tetragonal Ag2ZnSiTe4 in I-42m by r2SCAN+rVV10 -> κ_lat along the a axis at 300 K from the phonon Boltzmann equation in r2SCAN 1.38 W/m·K, b-axis κl at T = 300 K obtained by solving the BTE with the r²SCAN functional 1.38 W/m·K, r2SCAN BTE lattice thermal conductivity along c at 300 K 0.92 W/m·K, Λ at κ_cum/κL = 0.5 (r2SCAN phonon BTE, 300 K) 14.0 nm, average lattice thermal conductivity κL at 300 K without isotope scattering (Boltzmann transport equation, r2SCAN) 1.25 W/m·K, 4-phonon to total scattering rate ratio for heat-carrying modes (phonon BTE, r2SCAN, 300 K) 22.3 %
Ga2BiP in I-42d by r2SCAN+rVV10 -> κ_lat along the a axis at 300 K from the phonon Boltzmann equation in r2SCAN 13.10 W/m·K, b-axis κl at T = 300 K obtained by solving the BTE with the r²SCAN functional 13.10 W/m·K, r2SCAN BTE lattice thermal conductivity along c at 300 K 10.78 W/m·K, Λ at κ_cum/κL = 0.5 (r2SCAN phonon BTE, 300 K) 238.4 nm, average lattice thermal conductivity κL at 300 K without isotope scattering (Boltzmann transport equation, r2SCAN) 12.47 W/m·K, 4-phonon to total scattering rate ratio for heat-carrying modes (phonon BTE, r2SCAN, 300 K) 12.9 %
rhombohedral Si8Te7Se in R3m by r2SCAN+rVV10 (remark: without scattering by electrons) -> κ_lat along the a axis at 300 K from the phonon Boltzmann equation in r2SCAN 4.50 W/m·K, b-axis κl at T = 300 K obtained by solving the BTE with the r²SCAN functional 4.50 W/m·K, r2SCAN BTE lattice thermal conductivity along c at 300 K 3.29 W/m·K, average lattice thermal conductivity κL at 300 K without isotope scattering (Boltzmann transport equation, r2SCAN) 4.15 W/m·K, highest principal lattice thermal conductivity (LTC) at 300 K from an r2SCAN phonon BTE calculation 4.50 W/m·K
monoclinic AgAlTeS in Cc by r2SCAN+rVV10 -> κ_lat along the a axis at 300 K from the phonon Boltzmann equation in r2SCAN 1.07 W/m·K, b-axis κl at T = 300 K obtained by solving the BTE with the r²SCAN functional 0.88 W/m·K, r2SCAN BTE lattice thermal conductivity along c at 300 K 1.30 W/m·K, Λ at κ_cum/κL = 0.5 (r2SCAN phonon BTE, 300 K) 19.8 nm, average lattice thermal conductivity κL at 300 K without isotope scattering (Boltzmann transport equation, r2SCAN) 1.07 W/m·K, 4-phonon to total scattering rate ratio for heat-carrying modes (phonon BTE, r2SCAN, 300 K) 21.1 %
monoclinic Ba2PrOsO6 in C2/m by r²SCAN (remark: without scattering by spins) -> κ_lat along the a axis at 300 K from the phonon Boltzmann equation in r2SCAN 1.88 W/m·K, b-axis κl at T = 300 K obtained by solving the BTE with the r²SCAN functional 1.75 W/m·K, r2SCAN BTE lattice thermal conductivity along c at 300 K 1.93 W/m·K, average lattice thermal conductivity κL at 300 K without isotope scattering (Boltzmann transport equation, r2SCAN) 1.87 W/m·K, highest principal lattice thermal conductivity (LTC) at 300 K from an r2SCAN phonon BTE calculation 1.96 W/m·K
CaZn2(PO4)2 in P-1 by r²SCAN -> κ_lat along the a axis at 300 K from the phonon Boltzmann equation in r2SCAN 2.56 W/m·K, b-axis κl at T = 300 K obtained by solving the BTE with the r²SCAN functional 1.97 W/m·K, r2SCAN BTE lattice thermal conductivity along c at 300 K 2.09 W/m·K, Λ at κ_cum/κL = 0.5 (r2SCAN phonon BTE, 300 K) 33.0 nm, average lattice thermal conductivity κL at 300 K without isotope scattering (Boltzmann transport equation, r2SCAN) 2.15 W/m·K, 4-phonon to total scattering rate ratio for heat-carrying modes (phonon BTE, r2SCAN, 300 K) 19.7 %
zinc-blende beryllium selenide in F-43m by r2SCAN+rVV10 -> κ_lat along the a axis at 300 K from the phonon Boltzmann equation in r2SCAN 105.47 W/m·K, b-axis κl at T = 300 K obtained by solving the BTE with the r²SCAN functional 105.47 W/m·K, r2SCAN BTE lattice thermal conductivity along c at 300 K 105.47 W/m·K, Λ at κ_cum/κL = 0.5 (r2SCAN phonon BTE, 300 K) 132.1 nm, average lattice thermal conductivity κL at 300 K without isotope scattering (Boltzmann transport equation, r2SCAN) 258.56 W/m·K, 4-phonon to total scattering rate ratio for heat-carrying modes (phonon BTE, r2SCAN, 300 K) 7.9 %
pyrite-type rhodium dioxide by r²SCAN (remark: without scattering by electrons or spins; metallic, and in good metals electrons carry most of the heat; the lattice part leaves out scattering by electrons, so may be too high) -> κ_lat along the a axis at 300 K from the phonon Boltzmann equation in r2SCAN 102.21 W/m·K, b-axis κl at T = 300 K obtained by solving the BTE with the r²SCAN functional 102.21 W/m·K, r2SCAN BTE lattice thermal conductivity along c at 300 K 102.21 W/m·K, average lattice thermal conductivity κL at 300 K without isotope scattering (Boltzmann transport equation, r2SCAN) 102.43 W/m·K, highest principal lattice thermal conductivity (LTC) at 300 K from an r2SCAN phonon BTE calculation 102.21 W/m·K
trigonal BaMg2Cl6 in P-31m by r²SCAN -> κ_lat along the a axis at 300 K from the phonon Boltzmann equation in r2SCAN 1.33 W/m·K, b-axis κl at T = 300 K obtained by solving the BTE with the r²SCAN functional 1.33 W/m·K, r2SCAN BTE lattice thermal conductivity along c at 300 K 0.86 W/m·K, Λ at κ_cum/κL = 0.5 (r2SCAN phonon BTE, 300 K) 7.8 nm, average lattice thermal conductivity κL at 300 K without isotope scattering (Boltzmann transport equation, r2SCAN) 1.18 W/m·K, 4-phonon to total scattering rate ratio for heat-carrying modes (phonon BTE, r2SCAN, 300 K) 13.3 %
rhombohedral LiSnP in R-3m by r²SCAN (remark: without scattering by electrons; metallic, and in good metals electrons carry most of the heat; the lattice part leaves out scattering by electrons, so may be too high) -> κ_lat along the a axis at 300 K from the phonon Boltzmann equation in r2SCAN 3.75 W/m·K, b-axis κl at T = 300 K obtained by solving the BTE with the r²SCAN functional 3.75 W/m·K, r2SCAN BTE lattice thermal conductivity along c at 300 K 2.59 W/m·K, average lattice thermal conductivity κL at 300 K without isotope scattering (Boltzmann transport equation, r2SCAN) 3.44 W/m·K, highest principal lattice thermal conductivity (LTC) at 300 K from an r2SCAN phonon BTE calculation 3.75 W/m·K
tetragonal Mg2CdZnS4 in I-42m by r²SCAN -> κ_lat along the a axis at 300 K from the phonon Boltzmann equation in r2SCAN 10.92 W/m·K, b-axis κl at T = 300 K obtained by solving the BTE with the r²SCAN functional 10.92 W/m·K, r2SCAN BTE lattice thermal conductivity along c at 300 K 8.12 W/m·K, Λ at κ_cum/κL = 0.5 (r2SCAN phonon BTE, 300 K) 134.6 nm, average lattice thermal conductivity κL at 300 K without isotope scattering (Boltzmann transport equation, r2SCAN) 10.27 W/m·K, 4-phonon to total scattering rate ratio for heat-carrying modes (phonon BTE, r2SCAN, 300 K) 10.0 %
half-Heusler TaRhSn by r²SCAN -> κ_lat along the a axis at 300 K from the phonon Boltzmann equation in r2SCAN 19.12 W/m·K, b-axis κl at T = 300 K obtained by solving the BTE with the r²SCAN functional 19.12 W/m·K, r2SCAN BTE lattice thermal conductivity along c at 300 K 19.12 W/m·K, Λ at κ_cum/κL = 0.5 (r2SCAN phonon BTE, 300 K) 59.1 nm, average lattice thermal conductivity κL at 300 K without isotope scattering (Boltzmann transport equation, r2SCAN) 19.49 W/m·K, 4-phonon to total scattering rate ratio for heat-carrying modes (phonon BTE, r2SCAN, 300 K) 3.2 %